Simulation summary

Task: estimate the PET-OMAD-S (machine-learned potential) result for GaAlSTeSe [P1] (P1 order with 36% unlike pairs).
Answer: energy relative to the P1 order with 71% unlike pairs 0.032 meV/atom

Task: estimate the DFT-LDA result for Ag2SnGeSi2P6 [P1] (P1 order with 57% unlike pairs) (remark: doubtful: it includes the strain energy of another functional's geometry).
Answer: energy relative to the P1 order with 71% unlike pairs 1.670 meV/atom